DFT results

## am-InGaZnO4, O atom (of a hydroxyl; neighbours Ga at 1.95 Å (which has 4 O), In at 2.31 Å (5 O), In at 2.37 Å (5 O); H at 0.983 Å; 0.98 Å from the defect) at interstitial H (charge +1; as a hydroxyl; nearest metals Ga at 2.4 Å, Ga at 2.6 Å, In at 2.7 Å, In at 2.8 Å and In at 2.8 Å)
LAK on r2SCAN geometries results
remark: such values missed their lab check; a learned potential made the glass
¹⁷O NMR quadrupolar coupling parameter C_Q: -4.94 MHz
quadrupolar asymmetry parameter ηQ: 0.67